| Formula | Space group | System | Functional | Result |
|---|---|---|---|---|
| (111) Pd2P surface | Fm-3m | film thickness 19.6 Å | BEEF-vdW | near-Fermi-level density of states (DOS, window half-width ≈ 0.2 eV) 0.657 states/eV per atom |
| ordered Mg0.75Zn0.25Te | Cm | - | HSEsol | reciprocal of the direction-averaged inverse hole effective mass 0.390 m0 |